compound  space group  system  method  remark  result
cobalt nickel boride CoNiB  Ima2  (010) surface, 4.9 Å film  PBEsol  -  net magnetic moment μ 0.23 Bohr magnetons per atom
BiSbSTe2  R3m  sheet, 3 layers  revPBE+D3  -  cleaving energy 0.58 J m⁻²
TaWSe4  P-6m2  -  r2SCAN  -  electronic DOS in a window of about ±0.4 eV centered on the Fermi energy 0.345 states/eV per atom
Li$_2$Ga$_2$SO$_3$  Pc  -  WC  doubtful: it includes the strain energy of another functional's geometry  enthalpy of mixing ΔH$_{mix}$ from the Pna21 end members LiGaO$_2$ and LiGaS$_2$ 50.82 meV/atom